the gas-phase dissociative electron attachment e⁻ + Ti(OMe) → Ti + OCH3⁻ | B2GP-PLYP-D3(BJ)//ωB97X-D3(BJ) (remark: not checked against measurements; a ground state's spin is unsure) | thermodynamic threshold (T = 0 K): 2.35 eV
amorphous In-Ga-Zn oxide (In:Ga:Zn = 4:2:3), O atom (bonded to 2 In and 1 Zn; 2.51 Å from the defect) at an O vacancy (charge +2; the missing O was bonded to 2 In and 2 Ga; nearest metals Ga at 2.3 Å, In at 2.3 Å, Ga at 2.6 Å, In at 2.6 Å and In at 3.4 Å) | LAK on r2SCAN geometries (remark: such values missed their lab check; a learned potential made the glass) | ¹⁷O C_Q: 6.22 MHz
amorphous InGaZnO4 of low density (5.53 g/cm³), O atom (bonded to 2 In and 1 Zn; 1.90 Å from the defect) at an O vacancy holding two H (charge 0; as two H on metals; the missing O was bonded to 4 In; nearest metals In at 2.1 Å, In at 2.3 Å, In at 2.3 Å, In at 2.5 Å and Zn at 3.5 Å) | LAK on r2SCAN geometries (remark: such values missed their lab check; a learned potential made the glass; the structure isn't a minimum in HSE06; the sign means little, as η is near 1) | ¹⁷O C_Q: -4.14 MHz
a free-standing (-201) film of 6 cation layers cut from β (C2/m) Ga2O3, indexed on a 12.2 × 3.0 × 5.8 Å cell, at -2% biaxial strain, bare | r2SCAN+rVV10 (remark: not checked against measurements) | mean interplanar spacing of cation planes 1 and 2 over both film surfaces, indexed from each surface inwards: 1.373 Å | mean interplanar spacing of cation planes 2 and 3 over both film surfaces, indexed from each surface inwards: 3.038 Å | mean interplanar spacing of cation planes 3 and 4 over both film surfaces, indexed from each surface inwards: 1.893 Å
the gas-phase dissociation MgEt(NH2)⁺ → Mg(NH2) + C2H5⁺ | ωB97M-V//ωB97X-D3(BJ) (remark: not checked against measurements) | ΔE_diss(0 K): 2.41 eV
free-electron attachment to gas-phase Ni(O2CH) producing the atomic nickel anion and neutral O2CH | PBE0-D3(BJ)//ωB97X-D3(BJ) (remark: not checked against measurements) | thermodynamic threshold (T = 0 K): 2.85 eV
scission of HN(CH3)2* into N(CH3)2* and H* on the (100) face of the δ phase of Ni2Si terminated by Ni (axes b < a < c) | RPBE//rev-vdW-DF2 (remark: not checked against measurements) | ΔE of reaction with adsorbates at infinite separation: 0.60 eV
the gas-phase dissociation GeCl2(NH3) → GeCl(NH3) + Cl | PBE0-D3(BJ)//ωB97X-D3(BJ) (remark: not checked against measurements) | bond dissociation energy (BDE) at 0 K: 4.14 eV
clean wurtzite ZnO(10-10), N atom (in C2H6N; bonded to 2 C, and to 2 Zn of the surface) of the adsorbed product of the step SiMe3(NMe2) → SiMe3* + NMe2*, at a coverage of 0.75/nm² | HSE06 ΔSCF on r2SCAN+rVV10 geometries (remark: its lab check passed, but had no case like this; the product may have lower forms) | N 1s core ionization energy (relative to the vacuum level of the surface with no adsorbate, calibrated using one experimental peak): 403.09 eV
GaAs (space group F-43m), ordered alloy with P on 1 of 4 As sites, neutral Ga4As3P cell of symmetry P-43m, in tension along [111], other stresses relaxed | r²SCAN | shortest Ga–P bond length at peak stress among bonds present in the unstrained crystal: 2.4 Å | maximum Ga–P bond length at peak stress (bonds as defined in the unstrained crystal): 2.76 Å | shortest Ga–As bond length at peak stress among bonds present in the unstrained crystal: 2.46 Å | maximum Ga–As bond length at peak stress (bonds as defined in the unstrained crystal): 2.79 Å
aminated monoclinic-phase HfO2(001) whose surface holds 3.8 bridging NH2 and 3.8 bridging OH per nm², etch step *Hf + *OH + HCl(g) → *Hf-Cl + H2O(g) (HCl turning OH into H2O), 1.06 nm² surface cell | r2SCAN+rVV10 (remark: other bonds change too; the surface is metastable, as it has a lower form) | zero-point correction to ΔEr, non-interacting reactants to non-interacting products: 0.03 eV
atomic H adsorbed on Mo(110) precovered with 9.1 C per nm², 1.75 nm² cell | rev-vdW-DF2 (remark: the surface itself rearranges; the layer rearranges into a lower form than its reference; may include a further rebuilding of the surface) | adsorbate net charge from Bader charge analysis: -0.50 e | adsorption-induced work function shift Δφ: 0.07 eV | harmonic ν_max of the adsorbate: 1300 cm⁻¹
acac adsorbed on Ni(111), acac: acetylacetonate | rev-vdW-DF2 | nearest surface Ni distance from adsorbate C: 2.00 Å | nearest surface Ni distance from adsorbate O: 1.96 Å | longest C-C bond length in the adsorbate: 1.51 Å | r(C–O) within the adsorbate: 1.35 Å
the fifth intermediate in the aqueous cleavage of the Si-O bond of SiF3-OSi(NH2)3 (a cluster model of silicon oxynitride) by HF2⁻, 3 further explicit waters, etchant at 1 mol/L, associative path; at this point: adduct | ωB97M-V/SMD//B3LYP-D4 | bond order (Wiberg) of the Si–O linkage to the departing fragment: 0.51 | charge of the central Si in Knizia's intrinsic atomic orbital scheme: 1.98 e | leaving O atom charge (IAO): -1.01 e
gaseous NbOCl2, name: dichlorooxoniobium | r2SCAN-D4//ωB97X-D3(BJ) (remark: not checked against measurements) | vertical IP: 8.92 eV | adiabatic ionization energy (AIE): 8.53 eV | electron affinity (vertical): 1.74 eV
Zr2Ni12P7 (space group P-6), r2SCAN structure | HSE06 + Boltzmann transport with a constant relaxation time (remark: the same calculation in r2SCAN missed its lab check on Hall coefficients for a constant mean free path; the mean Hall coefficient's sign depends on the scattering that is assumed; so anisotropic that a polycrystal's value can lie far from the mean) | ordinary low-field Hall coefficient RH for B ∥ a at 295 K (negative for electrons): 4.27 ×10⁻¹⁰ m³/C | weak-field ordinary Hall constant at 295 K for a c-axis field (positive if hole-like): -7.39 ×10⁻¹⁰ m³/C | directional mean of the ordinary Hall coefficient for ωcτ ≪ 1 at 295 K (RH < 0 for electrons): 0.382 ×10⁻¹⁰ m³/C